Simulation summary

HSE predicts that the point defect Ge(Be) in alpha-beryllium oxide has a distance from the Ge atom to its nearest neighbour, O (charge -2) of 2.04 Å, a displacement of the Ge atom from the lattice site (charge -2) of 0.33 Å, a distance from the Ge atom to its nearest neighbour, O (charge -4) of 1.97 Å and a displacement of the Ge atom from the lattice site (charge -4) of 0.44 Å.
r²SCAN gives a peroxo defect of charge +2 arising from hole self-trapping in noncrystalline In-Zn oxide (In:Zn molar ratio 1:3) (on atoms within a few Å of an O site at the top of the valence band, originally bonded to Zn at 1.91 Å, Zn at 2.06 Å, Zn at 2.08 Å, In at 2.15 Å) (remark: a learned potential made the glass; not checked against measurements, and a related check on crystals missed; one site in one model; the holes would rather be in the valence band) a transition level below conduction band (+2/0) of 1.27 eV and a transition level above valence band (+2/0) of -0.32 eV.